Simulation summary

| Compound | Space group | Functional | Remark | Result |
|---|---|---|---|---|
| BaCo2N2 | I4/mcm | WC | doubtful: it includes the strain energy of another functional's geometry | ΔE_f -0.6 eV atom⁻¹ |
| C₃Hf₂Zr | I4/mmm, no. 139 | OFR2 | - | near-Fermi-level density of states (DOS, window half-width ≈ 0.2 eV) 0.133 states/eV per atom |